We ran LDA on the (001) facet of ordered Sn0.5Ge0.5 (Pmma) (6.2 Å film, hydrogen-capped) and found that its electron affinity is 4.08 eV.

We ran PBEsol on ZrNbCN (R3m) and found that its volume is 11.5 Å³ per atom.